We ran r2SCAN meta-GGA on SrAl2Ga2S7 [P-1] (remark: doubtful) and found that its mean electron mass is 0.47 m_e.
When ordered Mg0.2Hg0.6Zn0.2Te [R3m] is calculated with HISS, the mean electron mass is 0.07 m_e.
When GaAlNAs [Cc] is calculated with DFT (PBEsol), the mean electron mass is 0.11 m_e.
When LaBi4AgS8 [R3m] is calculated with DFT (PBEsol), the mean electron mass is 0.81 m_e.
When Ca3PbGa4O10 [P1] is calculated with WC, the mean electron mass is 0.41 m_e.
When Na4AlInI6 [C2/m] is calculated with r2SCAN meta-GGA (remark: doubtful), the mean electron mass is 0.33 m_e.
When ZnTaVO6 [P1] is calculated with HLE16 (remark: doubtful), the mean electron mass is 6.60 m_e.
When ordered TlCu3Se0.5S1.5 [Cm] is calculated with DFT-LDA (remark: doubtful: the gap is so narrow that the bands may be inverted), the mean electron mass is 0.32 m_e.